{"formula": "an O vacancy near the interface of orthorhombic Hf0.5Zr0.5O2(100) on amorphous SiO2", "case": "0.6 Å into the amorphous SiO2 from interface 1, at a site bonded to 1 Hf + 1 Si", "xc": "HISS", "remark": "one site in one model; a metastable level in HSE06; includes a wider rearrangement of the stack; not converged with the cell's size; the same calculation in HSE06 missed its lab check", "Et − EV (+2/+1, o-Hf0.5Zr0.5O2) [eV]": 6.26}